DFT results

Crystal, System, Theory, Remark, Result
a-In–Ga–Zn–O with cation ratio In:Ga:Zn = 1:4:1, "O atom (bonded to 2 Ga and 1 Zn at 1.80 to 1.94 Å), quenched sample no. 6, free of defects", r2SCAN with semicore states, such values missed their lab check; a learned potential made the glass, ¹⁷O NMR quadrupolar coupling parameter C_Q 4.36 MHz
amorphous In-Zn oxide (In:Zn = 1:2), "O atom (bonded to 1 In and 3 Zn; 3.46 Å from the defect) at interstitial H (charge +1; as a hydroxyl; nearest metals Zn at 2.4 Å, Zn at 2.5 Å, Zn at 2.5 Å, In at 2.6 Å and Zn at 2.6 Å)", DFT-r2SCAN, "not checked against measurements; a learned potential made the glass; without the cell's charged background, about 0.2 eV higher per unit of positive charge; with the core hole its sign may differ", "O 1s binding energy shift in the initial-state approximation, relative to the O mean in the pristine film 0.15 eV; initial-state O 1s core-level binding energy shift relative to the same atom in the defect-free structure 0.23 eV"